Calculated properties

Within CCSD(T)//ωB97X-D3(BJ), the gas-phase dissociative electron attachment e⁻ + RhCp(OH2) → RhCp⁻ + H2O (remark: not checked against measurements) is found to have a thermodynamic energy threshold E_thr at 0 K of -0.12 eV.
the gas-phase ion-pair formation e⁻ + AlMe2(iPr-amd) → AlMe(iPr-amd)⁺ + CH3⁻ + e⁻ (iPr-amd: N,N'-diisopropylacetamidinato) was studied in B2GP-PLYP-D3(BJ)//ωB97X-D3(BJ) (remark: not checked against measurements), where its thermodynamic energy threshold E_thr at 0 K equals 8.39 eV.
the gas-phase dissociative electron attachment e⁻ + Ta(CH2SiMe3)Cl4 → Ta(CH2SiMe3)Cl3⁻ + Cl was studied in B2GP-PLYP-D3(BJ)//ωB97X-D3(BJ) (remark: not checked against measurements; a ground state's spin is unsure), where its thermodynamic energy threshold E_thr at 0 K equals 2.67 eV.
the gas-phase dissociative electron attachment e⁻ + Cu(MeCp)2 → Cu(MeCp) + MeCp⁻ was studied in PBE0-D3(BJ)//ωB97X-D3(BJ) (remark: not checked against measurements), where its thermodynamic energy threshold E_thr at 0 K equals 0.66 eV.
Within ωB97M-V//ωB97X-D3(BJ), the gas-phase dissociative ionization e⁻ + SeMe(OtBu) → SeMe⁺ + OtBu + 2 e⁻ (remark: not checked against measurements) is found to have a thermodynamic energy threshold E_thr at 0 K of 11.10 eV.
the gas-phase dissociative electron attachment e⁻ + Fe(C2Me2)(CO)4 → Fe(C2Me2)(CO)3⁻ + CO (C2Me2: 2-butyne) was studied in B2GP-PLYP-D3(BJ)//ωB97X-D3(BJ) (remark: not checked against measurements; the double hybrid and the other functionals disagree; spin-contaminated), where its thermodynamic energy threshold E_thr at 0 K equals 0.96 eV.
the gas-phase dissociative ionization e⁻ + Cr(CO)4(NMe3) → Cr(CO)3(NMe3) + CO⁺ + 2 e⁻ was studied in ωB97M-V//ωB97X-D3(BJ) (remark: not checked against measurements), where its thermodynamic energy threshold E_thr at 0 K equals 15.52 eV.
the gas-phase ion-pair formation e⁻ + VO(OEt)3 → VO(OEt)2⁻ + OEt⁺ (rearranged) + e⁻ was studied in r2SCAN-D4//ωB97X-D3(BJ) (remark: not checked against measurements), where its thermodynamic energy threshold E_thr at 0 K equals 9.29 eV.
Within PBE0-D3(BJ)//ωB97X-D3(BJ), the gas-phase dissociative ionization e⁻ + Ga(NH2)(NHtBu)2 → Ga(NHtBu)2 + NH2⁺ + 2 e⁻ (remark: not checked against measurements) is found to have a thermodynamic energy threshold E_thr at 0 K of 14.71 eV.
the gas-phase dissociative electron attachment e⁻ + HiPr-fmd → CH3CHNHCHNCH(CH3)2⁻ + CH3 (parent molecule: N,N'-diisopropylformamidine) was studied in CCSD(T)//ωB97X-D3(BJ) (remark: not checked against measurements), where its thermodynamic energy threshold E_thr at 0 K equals 3.25 eV.
Within r2SCAN-D4//ωB97X-D3(BJ), the gas-phase ion-pair formation e⁻ + NiMe2(tmeda) → NiMe2⁻ + tmeda⁺ + e⁻ (tmeda: tetramethylethylenediamine) (remark: not checked against measurements) is found to have a thermodynamic energy threshold E_thr at 0 K of 7.21 eV.
Within CCSD(T)//ωB97X-D3(BJ), the gas-phase dissociative ionization e⁻ + Se(NH2)(NHtBu) → Se(NH2)⁺ + NHtBu + 2 e⁻ (remark: not checked against measurements) is found to have a thermodynamic energy threshold E_thr at 0 K of 10.72 eV.
the gas-phase ion-pair formation e⁻ + SbCl3(py) → SbCl2(py)⁺ + Cl⁻ + e⁻ (py: pyridine) was studied in PBE0-D3(BJ)//ωB97X-D3(BJ) (remark: not checked against measurements), where its thermodynamic energy threshold E_thr at 0 K equals 5.87 eV.
Within PBE0-D3(BJ)//ωB97X-D3(BJ), the gas-phase ion-pair formation e⁻ + MnCp(CO)2(CNMe) → Mn(CO)2(CNMe)⁺ + Cp⁻ + e⁻ (CNMe: methyl isocyanide) (remark: not checked against measurements; the double hybrid and the other functionals disagree) is found to have a thermodynamic energy threshold E_thr at 0 K of 8.15 eV.
Within ωB97M-V//ωB97X-D3(BJ), the gas-phase dissociative ionization e⁻ + Ru(CO)3(NCMe) → Ru(CO)2(NCMe)⁺ (rearranged) + CO + 2 e⁻ (NCMe: acetonitrile) (remark: not checked against measurements; far from the other functionals) is found to have a thermodynamic energy threshold E_thr at 0 K of 7.66 eV.
the gas-phase ion-pair formation e⁻ + WHEt5 → WHEt4⁺ (rearranged) + C2H5⁻ + e⁻ was studied in r2SCAN-D4//ωB97X-D3(BJ) (remark: not checked against measurements; a ground state's spin is unsure), where its thermodynamic energy threshold E_thr at 0 K equals 7.77 eV.
the gas-phase dissociative electron attachment e⁻ + ScCl2(NHtBu) → ScCl(NHtBu) + Cl⁻ was studied in r2SCAN-D4//ωB97X-D3(BJ) (remark: not checked against measurements), where its thermodynamic energy threshold E_thr at 0 K equals 1.79 eV.
Within r2SCAN-D4//ωB97X-D3(BJ), the gas-phase dissociative ionization e⁻ + TaCl3(NMe2) → TaCl3 + NMe2⁺ (rearranged) + 2 e⁻ (remark: not checked against measurements; a ground state's spin is unsure) is found to have a thermodynamic energy threshold E_thr at 0 K of 9.67 eV.
the gas-phase dissociative electron attachment e⁻ + ZrCp(NH2)2 → ZrCp(NH2)⁻ + NH2 was studied in CCSD(T)//ωB97X-D3(BJ) (remark: not checked against measurements; a ground state's spin is unsure; spin-contaminated), where its thermodynamic energy threshold E_thr at 0 K equals 3.89 eV.
the gas-phase ion-pair formation e⁻ + Zr(SiMe3)(OMe)3 → Zr(SiMe3)(OMe)2⁺ (rearranged) + OCH3⁻ + e⁻ was studied in B2GP-PLYP-D3(BJ)//ωB97X-D3(BJ) (remark: not checked against measurements), where its thermodynamic energy threshold E_thr at 0 K equals 9.03 eV.
the gas-phase dissociative electron attachment e⁻ + Ti(SiMe3)(OMe)3 → Ti(OMe)3 + SiMe3⁻ was studied in r2SCAN-D4//ωB97X-D3(BJ) (remark: not checked against measurements), where its thermodynamic energy threshold E_thr at 0 K equals 1.32 eV.
Within CCSD(T)//ωB97X-D3(BJ), the gas-phase dissociative electron attachment e⁻ + YCl2(NEtMe) → YCl(NEtMe) + Cl⁻ (remark: not checked against measurements) is found to have a thermodynamic energy threshold E_thr at 0 K of 1.83 eV.
the gas-phase dissociative electron attachment e⁻ + SbH2(NiPr2) → SbH2⁻ + NiPr2 was studied in B2GP-PLYP-D3(BJ)//ωB97X-D3(BJ) (remark: not checked against measurements), where its thermodynamic energy threshold E_thr at 0 K equals 0.76 eV.
the gas-phase dissociative ionization e⁻ + Pt(CO)3(NH3) → Pt(CO)3 + NH3⁺ + 2 e⁻ was studied in CCSD(T)//ωB97X-D3(BJ) (remark: not checked against measurements), where its thermodynamic energy threshold E_thr at 0 K equals 10.34 eV.